Simulation summary

We ran CCSD(T)//ωB97X-D3(BJ) on the gas-phase dissociative electron attachment e⁻ + AsH(NMe2) → As(NMe2)⁻ + H (remark: not checked against measurements) and found that its thermochemical threshold at 0 K is 2.05 eV.
When the gas-phase dissociation OsCl4 → OsCl3 + Cl is calculated with CCSD(T)//ωB97X-D3(BJ) (remark: not checked against measurements; a ground state's spin is unsure), the D_0 is 2.72 eV.
We ran DFT (r2SCAN) on P42/nmc tetragonal ZrO₂, Al on 6.25% of cation sites, compensating O vacancies on 1.56% of O sites (in-plane cell vectors of the polar phase's (111) plane scaled by -1% biaxial strain, own orientation of lowest energy, one special quasi-random Zr₃₀Al₂O₆₃ cell) (remark: not checked against measurements) and found that its one third of the trace of the optical dielectric tensor is 4.92.
We ran PW6B95-D3(BJ)//ωB97X-D3(BJ) on the gas-phase silylation Cu(acac)2 + Si2H6 → Cu(SiH3)(acac) + SiH3OC(CH3)(CHC(CH3)(O)) (acac: acetylacetonate) (remark: not checked against measurements) and found that its ΔH‡(298 K) relative to separated reactants on the doublet surface is 112.7 kJ/mol.
When one Xe atom in amorphous Si₄₀C₄₄H₆₀ (SiC:H, [H] = 42 at.%) is calculated with transition-state theory on PBE0-D3(BJ) on r2SCAN+rVV10 geometries (remark: not checked against measurements; the glass is a bond-switching model; uncertain by an order of magnitude or more; a real film may be far more permeable; in some cells the top is approximate, as no saddle converged), the 5-cell median of log₁₀ permeability at 25 °C in the dilute limit, with permeability in mol·m/(m²·s·Pa) is -71.2, the 5-cell median of log₁₀ permeability at 200 °C in the dilute limit, with permeability in mol·m/(m²·s·Pa) is -50.2 and the 5-cell median of log₁₀ permeability at 400 °C in the dilute limit, with permeability in mol·m/(m²·s·Pa) is -39.6.
When a Ga atom (bonded to 4 O; 3.94 Å from the defect) at an O vacancy (charge 0; the missing O was bonded to 2 In and 1 Ga; nearest metals In at 1.7 Å, In at 1.8 Å, Ga at 2.4 Å, Ga at 3.5 Å and In at 3.7 Å) in InGaZnO₄ (amorphous, quench rate = 270 K/ps) is calculated with DFT (r2SCAN) (remark: not checked against measurements; a learned potential made the glass; includes a lasting rearrangement of the glass; with the core hole its sign may differ), the initial-state chemical shift of the Ga 1s binding energy from its mean in the defect-free film is -0.19 eV and the initial-state Ga 1s core-level binding energy shift relative to the same atom in the defect-free structure is -0.04 eV.
We ran r2SCAN+rVV10 on the reaction O-H* + (O)2Zr(NMe2)2* → (O)3Zr(NMe2)* + HNMe2 (later ligand exchange; following O-H* + Zr(NMe2)4 → O-Zr(NMe2)3* + HNMe2 and then O-H* + O-Zr(NMe2)3* → (O)2Zr(NMe2)2* + HNMe2; the grafted Zr is bonded to four O of the surface) on hydroxylated monoclinic ZrO2(-111), with 4.5 bridging OH per nm² (1.33 nm² cell) (remark: not checked against measurements; may be largely strain) and found that its energy needed to release the adsorbed product into the gas phase is 1.64 eV.
We ran r2SCAN + T-matrix and Boltzmann transport on a Sr atom occupying an In lattice site in bixbyite In₂O₃ (space group #206) (In site with S₆ symmetry, charge state -1, free-carrier scattering neglected, defect concentration 1 × 10²⁰ cm⁻³) (remark: this method missed its lab check on dopants that give free carriers; the defect's scattering is probably a little low) and found that its κL at 200 K is 20.0 W/mK, its κL at 400 K is 8.96 W/mK and its κL at 600 K is 6.03 W/mK.
We ran DFT (r2SCAN) on an O atom (bonded to 2 In and 2 Ga; 3.96 Å from the defect) at interstitial H (charge -1; as a hydroxyl; nearest metals Ga at 2.4 Å, In at 2.5 Å, Ga at 2.8 Å, Ga at 2.9 Å and In at 3.0 Å) in amorphous indium gallium zinc oxide with an atomic ratio of In:Ga:Zn = 1:2:1 (remark: such values missed their lab check; a learned potential made the glass; it may ionize in a larger cell; metals trap two of the electrons, and in HSE06 such forms are almost never as stable as charge +1; includes a lasting rearrangement of the glass) and found that its ¹⁷O C_Q is 3.23 MHz and its EFG tensor asymmetry is 0.44.
When an O atom (bonded to 4 Zn at 1.95 to 2.08 Å) in amorphous GaZnO_x (Ga/Zn = 1/5) (pristine, quenched model 2) is calculated with LAK on r2SCAN geometries (remark: such values missed their lab check; a learned potential made the glass; the sign means little, as η is near 1), the ¹⁷O C_Q is 2.64 MHz.
When a shorted capacitor of wurtzite Al0.67Sc0.33N (0001) between Al(111) electrodes (8 cation planes thick, ordered alloy with zigzag chains of the rarer cation, fcc Al strained to fit the film, abrupt single-domain model, with 1/3 N removed for each outermost cation at its top interface) is calculated with LDA on r2SCAN+rVV10 geometries (remark: not checked against measurements; an electrode reconstructed), the ΔE (Pup state minus P_down state) is 0.22 J/m2.
When a t-Hf₀.₅Zr₀.₅O₂ (101) slab in vacuum (P42/nmc, 3 cation layers) (orientation given in the axes of a 3.6 × 3.6 × 5.2 Å cell, Hf planes alternating with Zr planes, 4 H₂O per surface, in-plane cell area 45 Å²) is calculated with r2SCAN on r2SCAN+rVV10 geometries (remark: not checked against measurements; it may have no barrier to the lower form; only metastable), the ΔE vs. bulk m-phase (P21/c) and free H₂O at 0 K is -41.6 meV per cation.
We ran hybrid DFT (HSE06) on a vacant Ga site adjacent to a B atom occupying a Ga lattice site in GaN (charge 0, spin 3/2, about C1 symmetry, nucleus: Ga with 4 N at 1.92 to 1.95 Å, 5.44 Å from the atom with the most spin) and found that its ⁶⁹Ga nuclear quadrupole coupling eQV_zz/h is 10.7 MHz, its asymmetry parameter of the electric-field-gradient (EFG) tensor is 0.27, its atomic spin population (Voronoi partitioning) is -0.006 electrons, its net s-electron spin within the atom's projector augmented-wave sphere is -0.006 electrons, its p-projected spin magnetization within the atom's PAW sphere is -0.011 electrons and its integrated d spin density inside the atomic PAW sphere is 0.009 electrons.
We ran ωB97M-V/C-PCM//B3LYP-D4 on the aqueous cleavage of the Sb-O bond of Sb(OH)2-OSb(OH)2 (a cluster model of the native oxide of a III-V compound of Sb) by HF (3 further explicit waters, etchant at 1 mol/L, associative path) (remark: this method missed its lab check; the change with temperature is unreliable) and found that its log10 of the pseudo-first-order Eyring rate constant per bond in s⁻¹ at 80 °C and 1 mol/L etchant is 6.6.
We ran r2SCAN ΔSCF on Ge on Si's site next to N on Si's site in diamond cubic Si (space group Fd-3m) (charge +1, atom: N with 3 Si at 1.97 Å and 1 Ge at 2.34 Å, part of the defect) (remark: such values missed their lab check; one k-point can split like atoms by about 0.3 eV) and found that its initial-state component of the N 1s XPS chemical shift, referenced to nitrogen substituting for silicon in the -1 charge state is 2.21 eV.
When the hydrolytic cleavage of Ge–H by liquid water in the GeH(SiH₃)₂–H cluster representing SiGe (direct reaction in pure water with 3 more waters included explicitly, no intermediate adduct) is calculated with ωB97M-V/SMD//B3LYP-D4 (remark: this method missed its lab check; the change with temperature is unreliable; ωB97M-V's barriers for Ge and SiGe are far above those from measured etch rates), the activation free energy at 80 °C (largest rise from the reactants or any earlier minimum) is 197.5 kJ/mol, the lg(k/s⁻¹) per bond from Eyring theory in pure H2O at 80 °C is -16.3, the activation free energy at 160 °C (largest rise from the reactants or any earlier minimum) is 211.2 kJ/mol and the lg(k/s⁻¹) per bond from Eyring theory in pure H2O at 160 °C is -12.5.
We ran r2SCAN+rVV10 on the reaction In (adatom) + Ga (top layer) → In (top layer) + Ga (adatom) (incorporation of an adatom) on bare GaAs(110) surface (A = 1.35 nm² per surface cell) and found that its bond length averaged over the In adatom's bonds to the host lattice is 3.02 Å and its average bond length between In in the topmost layer and the host atoms is 2.59 Å.
We ran scalar-relativistic LDA on the F + I system (two neutral atoms in free space) (lowest state found, head-on (180° c.m. scattering), c.m. energies) (remark: not checked against measurements) and found that its distance of closest approach r0 at E = 1 eV is 1.469 Å, its distance of closest approach r0 at E = 3 eV is 1.420 Å, its distance of closest approach r0 at E = 10 eV is 1.310 Å, its distance of closest approach r0 at E = 30 eV is 1.153 Å, its distance of closest approach r0 at E = 100 eV is 0.939 Å and its distance of closest approach r0 at E = 300 eV is 0.713 Å.
When the elementary step TiHF₃* → TiF₃* + H* on the Al-terminated (110) surface of γ-TiAl is calculated with harmonic transition-state theory on r2SCAN+rVV10//rev-vdW-DF2 (remark: the same calculation in rev-vdW-DF2 missed its lab check on barriers; the saddle is mainly another motion than the bond's breaking; the slab's lower magnetic state isn't used), the log10 of the forward rate coefficient in s⁻¹ at 200 °C is 7.3, the log10 of the forward rate coefficient in s⁻¹ at 300 °C is 8.4 and the log10 of the forward rate coefficient in s⁻¹ at 400 °C is 9.1.
When an O atom (bonded to 2 In and 2 Zn; 3.80 Å from the defect) at an O vacancy holding two H (charge +2; as one H on metal and a hydroxyl; the missing O was bonded to 1 In and 3 Zn; nearest metals Zn at 2.0 Å, Zn at 2.3 Å, Zn at 2.4 Å, In at 2.4 Å and Zn at 3.2 Å) in amorphous InZnO_x (In/Zn = 1/3) is calculated with DFT (r2SCAN) (remark: not checked against measurements; a learned potential made the glass; without the cell's charged background, about 0.2 eV higher per unit of positive charge; with the core hole its sign may differ), the initial-state chemical shift of the O 1s binding energy from its mean in the defect-free film is 0.07 eV and the initial-state O 1s core-level binding energy shift relative to the same atom in the defect-free structure is 0.09 eV.
We ran LDA + Kubo-Greenwood on PBEsol geometries on randomly placed interstitial O atoms in Ni2Si (space group Pnma) (6.2 per 100 lattice sites, atoms at rest, averaged over directions) (remark: not checked against measurements) and found that its residual electrical resistivity is 126 micro-ohm cm and its concentration-normalised residual resistivity of the defects is 20 μΩ cm per % of sites.
When SiHCH₃ on Co(0001) is calculated with rev-vdW-DF2 (remark: this method missed its lab check), the formation energy relative to CH₄(g), SiH₄(g) and H₂(g) is -1.26 eV.
When iodine adatom layer on the aluminum-terminated Al₃Ta(110) surface (in-plane cell area 1.4 nm²) is calculated with rev-vdW-DF2 (remark: at best metastable in rev-vdW-DF2; may be far too high, as forms that rebuild the surface were set aside), the electron work function at a surface coverage of 7.9 nm⁻² is 5.09 eV and the mean net charge per adsorbate from Bader analysis, coverage 7.9 per nm² is -0.61 e.
When P2 adsorbed on Al/Co-terminated CoAl(110) is calculated with rev-vdW-DF2 (remark: this method missed its lab check), the formation energy referenced to gas-phase PH₃ and H₂ is -2.41 eV.
We ran ωB97M-V//PBE0-D3(BJ) on the gas-phase reaction GeH2 → Ge + H2 (remark: not checked against measurements) and found that its reaction enthalpy change, ΔH_rxn (298 K) is 125.0 kJ/mol, its G(products) − G(reactants) at 298 K and 1 bar is 102 kJ/mol, its G(products) − G(reactants) at 500 K and 1 bar is 85 kJ/mol and its G(products) − G(reactants) at 700 K and 1 bar is 66 kJ/mol.
When the reaction O-H* + Ru(EtCp)(NC4H4) → O-Ru(EtCp)* + pyrrole (Ru(EtCp)(NC4H4) = (ethylcyclopentadienyl)(pyrrolyl)ruthenium) at a full inhibitor layer of bis(dimethylamino)dimethylsilane (bound by SiMe2(NMe2)2 + H* → SiC4H12N* + C2H7N; 2.1 per nm²) on amorphous SiO2 with 4.1 OH per nm² (1.45 nm² cell) is calculated with optB88-vdW//r2SCAN+rVV10 (remark: not checked against measurements; one patch of a glass that a learned potential made; the slab has a lower form), the reaction energy to the adsorbed products, relative to the separated reactants is 0.08 eV and the reaction energy including product desorption, relative to the separated reactants is 0.98 eV.
We ran rev-vdW-DF2 on the reaction H2* + Cl* → HCl* + H* on Mo/N-terminated β-Mo2N(001) (remark: not checked against measurements) and found that its ΔE_rxn (species adsorbed separately) is 1.62 eV.
We ran hybrid DFT (HSE06) on a Fe atom occupying a Ti lattice site in anatase (TiO₂) (charge -2, spin 2, about D2d symmetry, nucleus: Ti with 6 O at 1.87 to 2.02 Å, 3.02 Å from the atom with the most spin, mean of 4 alike) (remark: hardly checked against measurements for such a metal) and found that its principal titanium-47 hyperfine parameter closest to zero is -0.16 MHz, its ⁴⁷Ti hyperfine matrix eigenvalue with the second-largest absolute value is -0.20 MHz, its principal value of A(⁴⁷Ti) with the largest magnitude is -0.78 MHz and its core-polarization contribution to the ⁴⁷Ti isotropic hyperfine coupling is -0.02 MHz.
When the removal of one fluorine atom from an isolated CoF(CO) molecule to leave Co(CO) is calculated with B2GP-PLYP-D3(BJ)//ωB97X-D3(BJ) (remark: not checked against measurements), the D_0 is 5.80 eV.
We ran DFT (r2SCAN) on H at an interstitial site adjacent to a C atom occupying an O lattice site in ferroelectric orthorhombic HfO₂ (charge -1, at a 4-fold site of O, C1 symmetry, atom: the defect's H, with 1 C and 3 Hf as neighbours) and found that its on-site force constant along the stiffest axis (all other atoms fixed) is 30.6 eV/Å², its on-site force constant along the intermediate principal axis (all other atoms fixed) is 3.82 eV/Å², its on-site IFC (softest axis, other atoms fixed) is 1.98 eV/Å² and its harmonic ZPE(H) − ZPE(D) is 82 meV.
When an ordered substitutional alloy with Sc occupying 1/8 of the Ga sites in GaAs (space group #216) (modeled as electrically neutral Ga₇ScAs₈ in a F4̄3m cell) is calculated with RPBE, the average lattice constant a (per host unit cell) is 5.866 Å.
We ran LAK on r2SCAN geometries on an O atom (bonded to 1 In and 2 Ga; 1.82 Å from the defect) at interstitial H (charge -1; as a hydroxyl; nearest metals Zn at 2.3 Å, Ga at 2.5 Å, Zn at 2.6 Å, In at 2.8 Å and Zn at 2.9 Å) in amorphous indium gallium zinc oxide with an atomic ratio of In:Ga:Zn = 4:2:3 (remark: such values missed their lab check; a learned potential made the glass; it may ionize in a larger cell; metals trap two of the electrons, and in HSE06 such forms are almost never as stable as charge +1; includes a lasting rearrangement of the glass) and found that its ¹⁷O C_Q is 4.52 MHz.